First-principles data

amorphous Ta38Nb30Zr22Y10 oxide by r²SCAN+rVV10 (remark: a learned potential made the glass) -> 300 K min. thermal conductivity (Cahill-Pohl) 0.84 W/m·K, Cahill-Pohl lower limit to the thermal conductivity at high T 0.91 W/m·K, longitudinal speed of sound 4.57 km s⁻¹, S-wave velocity 2.44 km s⁻¹
ZrO$_{2}$/ZnO/In$_{2}$O$_{3}$-doped SnO$_{2}$ glass (11.5 mol% ZrO$_{2}$, 5.2 mol% ZnO and 4.7 mol% In$_{2}$O$_{3}$) by r²SCAN+rVV10 (remark: a learned potential made the glass) -> 300 K min. thermal conductivity (Cahill-Pohl) 0.99 W/m·K, Cahill-Pohl lower limit to the thermal conductivity at high T 1.1 W/m·K, longitudinal speed of sound 5.44 km s⁻¹, S-wave velocity 2.82 km s⁻¹
amorphous Al50Y50 oxynitride with 29% N by r²SCAN+rVV10 (remark: a learned potential made the glass) -> 300 K min. thermal conductivity (Cahill-Pohl) 1.1 W/m·K, Cahill-Pohl lower limit to the thermal conductivity at high T 1.3 W/m·K, longitudinal speed of sound 6.22 km s⁻¹, S-wave velocity 3.26 km s⁻¹
C$_{0.7}$Si$_{0.24}$H$_{0.06}$ glass (2.014 g/cc) by r²SCAN+rVV10 (remark: a learned potential made the glass) -> 300 K min. thermal conductivity (Cahill-Pohl) 1.5 W/m·K, Cahill-Pohl lower limit to the thermal conductivity at high T 2.1 W/m·K, longitudinal speed of sound 9.41 km s⁻¹, S-wave velocity 5.53 km s⁻¹
Hf$_{0.79}$Al$_{0.21}$O$_{x}$N$_{y}$ glass (N/(N+O) = 0.07) by r²SCAN+rVV10 (remark: a learned potential made the glass) -> 300 K min. thermal conductivity (Cahill-Pohl) 0.96 W/m·K, Cahill-Pohl lower limit to the thermal conductivity at high T 1.1 W/m·K, longitudinal speed of sound 4.92 km s⁻¹, S-wave velocity 2.61 km s⁻¹
amorphous La88Al12 oxide by r²SCAN+rVV10 (remark: a learned potential made the glass) -> 300 K min. thermal conductivity (Cahill-Pohl) 0.73 W/m·K, Cahill-Pohl lower limit to the thermal conductivity at high T 0.79 W/m·K, longitudinal speed of sound 4.57 km s⁻¹, S-wave velocity 2.30 km s⁻¹
Ti$_{0.78}$Hf$_{0.22}$O$_{2}$ glass by r²SCAN+rVV10 (remark: a learned potential made the glass) -> 300 K min. thermal conductivity (Cahill-Pohl) 1.1 W/m·K, Cahill-Pohl lower limit to the thermal conductivity at high T 1.3 W/m·K, longitudinal speed of sound 5.88 km s⁻¹, S-wave velocity 3.05 km s⁻¹
Si$_{0.72}$Y$_{0.28}$O$_{x}$N$_{y}$ glass (N/(N+O) = 0.52) by r²SCAN+rVV10 (remark: a learned potential made the glass) -> 300 K min. thermal conductivity (Cahill-Pohl) 1.2 W/m·K, Cahill-Pohl lower limit to the thermal conductivity at high T 1.5 W/m·K, longitudinal speed of sound 7.11 km s⁻¹, S-wave velocity 3.89 km s⁻¹
Se$_{7}$Sn$_{15}$Te$_{78}$ glass by r²SCAN+rVV10 (remark: a learned potential made the glass; its conductivities tend to be high) -> 300 K min. thermal conductivity (Cahill-Pohl) 0.24 W/m·K, Cahill-Pohl lower limit to the thermal conductivity at high T 0.24 W/m·K, longitudinal speed of sound 2.22 km s⁻¹, S-wave velocity 1.19 km s⁻¹
Si$_{0.69}$Mg$_{0.23}$B$_{0.08}$O$_{x}$N$_{y}$ glass (N/(N+O) = 0.05) by r²SCAN+rVV10 (remark: a learned potential made the glass) -> 300 K min. thermal conductivity (Cahill-Pohl) 1.1 W/m·K, Cahill-Pohl lower limit to the thermal conductivity at high T 1.3 W/m·K, longitudinal speed of sound 5.96 km s⁻¹, S-wave velocity 3.51 km s⁻¹
Ta$_{2}$O$_{5}$-Bi$_{2}$O$_{3}$-TiO$_{2}$ glass (31.5 mol% Bi$_{2}$O$_{3}$ and 14.8 mol% TiO$_{2}$, balance Ta$_{2}$O$_{5}$) by r²SCAN+rVV10 (remark: a learned potential made the glass) -> 300 K min. thermal conductivity (Cahill-Pohl) 0.64 W/m·K, Cahill-Pohl lower limit to the thermal conductivity at high T 0.67 W/m·K, longitudinal speed of sound 3.47 km s⁻¹, S-wave velocity 1.90 km s⁻¹
Si$_{0.22}$C$_{0.64}$N$_{0.14}$ glass (2.626 g/cc) by r²SCAN+rVV10 (remark: a learned potential made the glass) -> 300 K min. thermal conductivity (Cahill-Pohl) 1.7 W/m·K, Cahill-Pohl lower limit to the thermal conductivity at high T 2.9 W/m·K, longitudinal speed of sound 11.1 km s⁻¹, S-wave velocity 6.44 km s⁻¹
Ga$_{6}$Ge$_{13}$Sb$_{28}$Te$_{53}$ glass by r²SCAN+rVV10 (remark: a learned potential made the glass; its conductivities tend to be high) -> 300 K min. thermal conductivity (Cahill-Pohl) 0.27 W/m·K, Cahill-Pohl lower limit to the thermal conductivity at high T 0.27 W/m·K, longitudinal speed of sound 2.42 km s⁻¹, S-wave velocity 1.33 km s⁻¹
Si$_{0.74}$C$_{0.26}$ glass (2.487 g/cc) by r²SCAN+rVV10 (remark: a learned potential made the glass) -> 300 K min. thermal conductivity (Cahill-Pohl) 1.3 W/m·K, Cahill-Pohl lower limit to the thermal conductivity at high T 1.7 W/m·K, longitudinal speed of sound 8.55 km s⁻¹, S-wave velocity 5.14 km s⁻¹
Ga$_{0.79}$Ge$_{0.21}$O$_{1.605}$ glass by r²SCAN+rVV10 (remark: a learned potential made the glass) -> 300 K min. thermal conductivity (Cahill-Pohl) 0.99 W/m·K, Cahill-Pohl lower limit to the thermal conductivity at high T 1.1 W/m·K, longitudinal speed of sound 5.23 km s⁻¹, S-wave velocity 2.71 km s⁻¹
La$_{2}$O$_{3}$-HfO$_{2}$-Al$_{2}$O$_{3}$ glass (35.1 mol% La$_{2}$O$_{3}$ and 17.6 mol% Al$_{2}$O$_{3}$, balance HfO$_{2}$) by r²SCAN+rVV10 (remark: a learned potential made the glass) -> 300 K min. thermal conductivity (Cahill-Pohl) 0.81 W/m·K, Cahill-Pohl lower limit to the thermal conductivity at high T 0.88 W/m·K, longitudinal speed of sound 4.64 km s⁻¹, S-wave velocity 2.39 km s⁻¹
amorphous Zr43Ti38Nb19 oxide by r²SCAN+rVV10 (remark: a learned potential made the glass) -> 300 K min. thermal conductivity (Cahill-Pohl) 1.1 W/m·K, Cahill-Pohl lower limit to the thermal conductivity at high T 1.3 W/m·K, longitudinal speed of sound 5.86 km s⁻¹, S-wave velocity 3.11 km s⁻¹
Ge$_{50}$Se$_{36}$Si$_{14}$ glass by r²SCAN+rVV10 (remark: a learned potential made the glass; its conductivities tend to be high) -> 300 K min. thermal conductivity (Cahill-Pohl) 0.47 W/m·K, Cahill-Pohl lower limit to the thermal conductivity at high T 0.49 W/m·K, longitudinal speed of sound 3.56 km s⁻¹, S-wave velocity 2.03 km s⁻¹
Si$_{0.68}$Ca$_{0.32}$O$_{x}$N$_{y}$ glass (N/(N+O) = 0.54) by r²SCAN+rVV10 (remark: a learned potential made the glass) -> 300 K min. thermal conductivity (Cahill-Pohl) 1.3 W/m·K, Cahill-Pohl lower limit to the thermal conductivity at high T 1.6 W/m·K, longitudinal speed of sound 7.46 km s⁻¹, S-wave velocity 4.15 km s⁻¹
Ta$_{2}$O$_{5}$-TiO$_{2}$-BaO glass (35.7 mol% TiO$_{2}$ and 9.3 mol% BaO, balance Ta$_{2}$O$_{5}$) by r²SCAN+rVV10 (remark: a learned potential made the glass) -> 300 K min. thermal conductivity (Cahill-Pohl) 0.78 W/m·K, Cahill-Pohl lower limit to the thermal conductivity at high T 0.84 W/m·K, longitudinal speed of sound 4.13 km s⁻¹, S-wave velocity 2.29 km s⁻¹
ZnO-SiO$_{2}$-SnO$_{2}$ glass (17 mol% SiO$_{2}$ and 8 mol% SnO$_{2}$, balance ZnO) by r²SCAN+rVV10 (remark: a learned potential made the glass) -> 300 K min. thermal conductivity (Cahill-Pohl) 0.96 W/m·K, Cahill-Pohl lower limit to the thermal conductivity at high T 1.1 W/m·K, longitudinal speed of sound 5.18 km s⁻¹, S-wave velocity 2.58 km s⁻¹